Crystal, Space group, Case, Functional, Result
rhombohedral Mg₂In₃MnS₈, "R3̄m, no. 166", 1.5 GPa, GGA-PBEsol, net magnetization 0.29 μB per atom
orthorhombic silver(I) tricyanomethanide, "Ima2, no. 46", "biaxial ε∥ = +0.8%, (010) plane", rev-vdW-DF2, harmonic average of the effective mass of holes over crystal directions 3.341 m₀; elastic strain energy 0.438 meV atom⁻¹; direction-averaged in-plane stress σip (positive for tension) 0.616 GPa
rhombohedral CsS₃F, "R3m, no. 160", -, PBEsol+D3(BJ), calculated energy gap 1.71 eV
tetragonal Mg₄Sc₅Ni, "P4/mmm, no. 123", +1% uniaxial strain parallel to [001], r²SCAN, calculated energy gap 0.00 eV